Calculated properties

ZrSrO3 (space group P4/mbm, tetragonal) by r²SCAN => ε(0) 118.0; vs experiment: ZrSrO3 (Pnma): static permittivity 30 (ceramic, at 11 GHz)
Ru7Sr2O18 (space group P-1, triclinic) by PBEsol+U => ε(0) 27.2
Ba3GeO5 (space group P-43m) by r²SCAN => ε(0) 15.9
Cr4GaNiS8 (space group F-43m, cubic) by r²SCAN and PBEsol+U => ε(0) 12.8